Calculated properties

According to r2SCAN, monoclinic Sn$_3$Bi$_2$Se$_3$Te$_3$ [C2/m] (+2% (010) biaxial strain) has a density of states within about 0.4 eV of the Fermi level of 0.283 states/eV per atom, an energy relative to the unstrained cell of 7.965 meV/atom and a mean in-plane stress, positive in tension of 1.969 GPa.